Computed values

With diffusion Monte Carlo on cohesion (with LDA's fixed nodes), we obtain for α-O2Te a cohesive energy E_coh from diffusion quantum Monte Carlo of 3.48 eV/atom. In experiments on O2Te (P41212), the cohesive energy is 3.57 eV per atom (heats of formation). With diffusion Monte Carlo on cohesion (with LDA's fixed nodes), we obtain for zinc-blende BeS a cohesive energy E_coh from diffusion quantum Monte Carlo of 4.40 eV/atom. Experiment gives it a cohesive energy of 824 kJ/mol (heats of formation). Calculations on CaSiSr (space group No. 62) with diffusion Monte Carlo on cohesion (with LDA's fixed nodes) yield a cohesive energy E_coh from diffusion quantum Monte Carlo of 3.17 eV/atom. With diffusion Monte Carlo on cohesion (with LDA's fixed nodes), we obtain for rock-salt AgBr (space group Fm-3m) a cohesive energy E_coh from diffusion quantum Monte Carlo of 2.47 eV/atom. In the lab, it shows a cohesive energy of 118.7 kcal/mol (298 K). With diffusion Monte Carlo on cohesion (with LDA's fixed nodes), we obtain for BrF3 (space group No. 36) a cohesive energy E_coh from diffusion quantum Monte Carlo of 1.73 eV/atom. Calculations on β-O3Te with diffusion Monte Carlo on cohesion (with LDA's fixed nodes) yield a cohesive energy E_coh from diffusion quantum Monte Carlo of 3.30 eV/atom. Calculations on F3La (space group No. 194) with diffusion Monte Carlo on cohesion (with LDA's fixed nodes) yield a cohesive energy E_coh from diffusion quantum Monte Carlo of 6.31 eV/atom. In experiments on F3La (P-3c1), the cohesive energy is 6.13 eV per atom (heats of formation). With diffusion Monte Carlo on cohesion (with LDA's fixed nodes), we obtain for ClF3O (space group No. 8) a cohesive energy E_coh from diffusion quantum Monte Carlo of 1.56 eV/atom. Calculations on magnesite (MgCO3) (space group R-3c) with diffusion Monte Carlo on cohesion (with LDA's fixed nodes) yield a cohesive energy E_coh from diffusion quantum Monte Carlo of 5.68 eV/atom. In the lab, MgCO3 (R-3c) shows a cohesive energy of 2707.7 kJ/mol (298 K). Calculations on tetragonal BaCN2 with diffusion Monte Carlo on cohesion (with LDA's fixed nodes) yield a cohesive energy E_coh from diffusion quantum Monte Carlo of 5.73 eV/atom. Calculations on CsN2V (space group No. 227) with diffusion Monte Carlo on cohesion (with LDA's fixed nodes) yield a cohesive energy E_coh from diffusion quantum Monte Carlo of 4.45 eV/atom. Calculations on AsSeBr (space group P3m1) with diffusion Monte Carlo on cohesion (with LDA's fixed nodes) yield a cohesive energy E_coh from diffusion quantum Monte Carlo of 2.50 eV/atom.